| compound | space group | case | functional | remark | lowest optical phonon frequency at Γ (imaginary shown as negative) [cm^-1] |
|---|---|---|---|---|---|
| ScBaLiTeO6 | F-43m | - | SevenNet-l3i5 (machine-learned potential) | - | -304.1 |
| Mg3Zr | Pm-3m | - | PBE | - | 191.2 |
| Na2NBr | P-6m2 | - | PET-MAD-S 1.6 (machine-learned potential) | - | 38.77 |
| YB6 | Pm-3m | - | PBEsol | - | 106.4 |
| HfSc2MgO6 | P-3m1 | - | MACE-MPA-0 (machine-learned potential) | doubtful: it relaxed to a cell whose proportions differ from the given one's by over 8% | 43.08 |
| Zn2SeTe | P3m1 | +2% strain applied along the [0001] axis | SevenNet-l3i5 (machine-learned potential) | - | 48.47 |
| InScO3 | R3c | - | MACE-MPA-0 (machine-learned potential) | - | 135.2 |
| TaRuBa2O6 | P4/mmm | - | MACE-MPA-0 (machine-learned potential) | - | 87.09 |